{"compound": "tetragonal HgMnF4", "space_group": "#109", "method": "r2SCAN meta-GGA", "V/N [Å³/atom]": 14.7}